DFT results

| Compound | Space group | System | Method | Result |
|---|---|---|---|---|
| MgZn3Se2Te2 | P3m1 | - | r2SCAN | lowest zone-center optical phonon frequency (negative if imaginary) 31.87 cm-1 |
| GaPbIO₆ | #149 | -0.5% biaxial strain in the (0001) plane | GW (G0W0 from HSE06) | theoretical lowest direct bandgap 4.912 eV |